{"formula": "HBr on Al3Ta(110) with Al termination and an Br precoverage of 7.2 per nm²", "case": "cell cross-section 1.4 nm^2", "xc": "rev-vdW-DF2", "remark": "the surface itself rearranges; the layer has a lower arrangement that the search missed; may include a further rebuilding of the surface", "Br-H bond length within the adsorbate [Å]": 1.45}